Simulation summary

According to DFT (r2SCAN), the (001) surface plane of orthorhombic AlDyB4 in #55 has a surface formation energy of 2.25 J m-2.
According to DFT (r2SCAN), the (110) surface plane of cubic Si27As4 in #217 has a surface formation energy of 1.46 J m-2.
According to r²SCAN+rVV10, the (101) surface plane of monoclinic Ta3SeS8 in #11 has a surface formation energy of 0.29 J m-2.
At the DFT (r2SCAN) level, the (10-17) surface plane of rhombohedral GaScO3 in #148 shows a surface formation energy of 1.32 J m-2.